DFT results

When monoclinic (P21/c) ZrO2 with Sr on 3.12% of the cation sites and compensating vacancies on 1.56% of the O sites (stress-free, one quasi-random Zr31SrO63 cell) is calculated with hybrid DFT (HSE06) (remark: not checked against measurements), the pseudocubic short-axis length is 5.161 Å, the intermediate pseudocubic lattice constant is 5.213 Å and the length of the longest pseudocubic cell edge is 5.334 Å.
We ran RPBE on a single Ir adatom on uncoated TiC(100) (remark: the same calculation in r2SCAN+rVV10 missed its lab check on metal adatoms) and found that its adatom binding energy relative to the free atom (negative = bound) is -4.374 eV.
When the cleavage of the Si–N bond of the silicon nitride cluster model Si(NH2)2F-NHSiH3 by HF in aqueous solution (3 extra explicit H2O, [etchant] = 1 M, associative pathway) is calculated with PBE0-D3(BJ)/SMD//B3LYP-D4 (remark: this method missed its lab check; the change with temperature is unreliable; probably overstates the barrier, as another protonated group would leave first; another path, with a much lower barrier, may be taken instead; ωB97M-V's Si-N barriers are far below those from measured etch rates), the log10 of the per-bond transition state theory rate in s⁻¹ at 80 °C in 1 M etchant is 3.9.
We ran PBE0-D3(BJ)//ωB97X-D3(BJ) on the gas-phase ion-pair formation e⁻ + Nb(NtBu)(OH) → Nb(NtBu)⁺ + OH⁻ + e⁻ (remark: not checked against measurements; a ground state's spin is unsure) and found that its reaction threshold energy from thermochemistry at 0 K is 9.54 eV.
When heavily doped Si (Fd-3m) with Ga substituting for 1.56% of the host atoms (7.7×10²⁰ cm⁻³) (neutral dopants arranged periodically, fixed undoped r2SCAN cell, without spin-orbit interaction) is calculated with LAK on r²SCAN geometries (remark: not checked against measurements), the number of valence-band holes per acceptor is 1.
We ran PBEsol on HSE06 geometries on C_Si–Mg_Si in low quartz (SiO2) (-1 charge state, S = 1/2, symmetry close to C1) and found that its total net spin on carbon atoms is 0.00 electrons, its total net spin on magnesium atoms is 0.00 electrons, its total net spin on oxygen atoms is 1.00 electrons and its total net spin on silicon atoms is 0.00 electrons.
We ran rev-vdW-DF2 on SiH3CH3* → CH3* + SiH3* on the Sc/Si-terminated ScSi(010) surface (lattice parameters c < a < b) (remark: this method missed its lab check) and found that its E_TS − E_IS, with the adsorbed reactant as initial state is 0.59 eV and its transition-state energy relative to the gas-phase reactant is -0.50 eV.
When the N_O defect in a-In-Ga-Zn-O with a cation ratio of In:Ga:Zn = 2:1:3 (O site, pre-defect bonds 1.98/2.02 Å to Zn and 2.07/2.23 Å to In, E_F = E_C, vs. ½N2 and ½O2) is calculated with DFT (r2SCAN) (remark: a learned potential made the glass; not checked against measurements, and a related check on crystals missed; one site in one model), the E_f (q = +1) is 5.81 eV and the E_f (q = -1) is 4.30 eV.
We ran CCSD(T)//ωB97X-D3(BJ) on the gas-phase DEA reaction CoCl(OH) + e⁻ → Co(OH) + Cl⁻ (remark: not checked against measurements) and found that its reaction threshold energy from thermochemistry at 0 K is 1.06 eV.
We ran r²SCAN+rVV10 on the reaction [C3H8N]* + HfCp(NMe2)3 → NMe2* + [C3H8N]Hf(C5H5)(NMe2)2* (HfCp(NMe2)3 = (cyclopentadienyl)tris(dimethylamido)hafnium) at a full inhibitor layer of trimethylamine (bound by NMe3 → C3H8N* + ½ H2; 3.2 per nm²), less one molecule per cell, on clean Ru(0001) (lateral cell area: 1.57 nm²) (remark: not checked against measurements; an unconfirmed saddle) and found that its apparent barrier (transition state vs. separated reactants) is 0.83 eV and its activation barrier from the adsorbed state is 1.90 eV.
When the reaction HBr* + O* → OH* + Br* on Mo(111) is calculated with harmonic transition-state theory on r²SCAN+rVV10//rev-vdW-DF2 (remark: the same calculation in rev-vdW-DF2 missed its lab check on barriers), the log10 of the forward reaction rate per site in s⁻¹ at unit coverages and 200 °C is 12.5, the log10 of the forward reaction rate per site in s⁻¹ at unit coverages and 300 °C is 12.5, the log10 of the forward reaction rate per site in s⁻¹ at unit coverages and 400 °C is 12.5 and the log10 k_b (s⁻¹ per site, unit coverages) at 300 °C is -5.2.
We ran DFT (r2SCAN) on Al0.75Sc0.25N (wurtzite), Y content 16.7% of cation sites (0 GPa, Al28Sc12Y8N48 quasirandom supercell, single configuration, one polar domain) (remark: the same calculation in r2SCAN+rVV10 missed its lab check) and found that its d33 is 24.9 pm/V, its d31 is -9.6 pm/V, its d15 is -3.3 pm/V and its film piezoelectric modulus d33,f under substrate clamping, along c is 12.54 pm/V.
When the P21/c monoclinic phase of ZrO2 with Er dopants at 6.25% of cation sites and charge-neutralizing O vacancies at 1.56% of sites (unstressed, disorder represented by a single Zr30Er2O63 quasirandom cell) is calculated with r²SCAN+rVV10, the ECN of Er is 6.8, the d_mean(Er), bond length is 2.263 Å, the ECN of Zr is 6.6, the d_mean(Zr), bond length is 2.138 Å, the ECN of O is 3.4 and the d_mean(O), bond length is 2.145 Å.
When a Zn atom (bonded to 4 O; 2.32 Å from the defect) at an O vacancy (charge +2; the missing O was bonded to 2 Ga and 1 Zn; nearest metals Ga at 1.8 Å, Ga at 2.0 Å, Zn at 2.3 Å, Zn at 3.0 Å and Zn at 3.7 Å) in reduced-density amorphous InGaZnO4 (ρ = 5.24 g cm⁻³) is calculated with DFT (r2SCAN) (remark: not checked against measurements; a learned potential made the glass; includes a lasting rearrangement of the glass; without the cell's charged background, about 0.2 eV higher per unit of positive charge; with the core hole its sign may differ), the Zn 1s binding energy shift without final-state effects, relative to the Zn average in the defect-free film is 0.23 eV and the initial-state ΔBE(Zn 1s) vs. the same atom without the defect is 0.35 eV.
When the reaction hfac* + HI* → Hhfac* + I* on Rh(111) (Hhfac: hexafluoroacetylacetone (enol), hfac: hexafluoroacetylacetonate) is calculated with harmonic transition-state theory on rev-vdW-DF2 (remark: this method missed its lab check on barriers; a lower minimum lies just before the saddle), the log10 of the forward reaction rate per site in s⁻¹ at unit coverages and 200 °C is 13.0, the log10 of the forward reaction rate per site in s⁻¹ at unit coverages and 300 °C is 12.8 and the log10 of the forward reaction rate per site in s⁻¹ at unit coverages and 400 °C is 12.6.
We ran PBEsol (partly with r²SCAN force constants) + T-matrix and Boltzmann transport on interstitial Si in BN in F-43m (neutral) (remark: the same calculation in r2SCAN missed its lab check; rough, as it's largely extrapolated to long waves; from a small supercell, whose images affect the defect strongly) and found that its lattice thermal conductivity at room temperature for a defect concentration of 1 × 10²¹ cm⁻³ is 59.9 W m-1 K-1.